Computed values

At the r²SCAN+rVV10 level, tetragonal Br2 Cu1 Rb1 (I4/mcm) shows an atomic volume of 31.8 A^3/atom. At the DFT-r2SCAN level, cubic Fe5 Ge4 Ni4 (P4̄3m) shows an atomic volume of 13.5 A^3/atom.